First-principles data

r2SCAN gives NaAgLiRhH6 (P3m1, no. 156) a volume of 11.7 Å³/atom.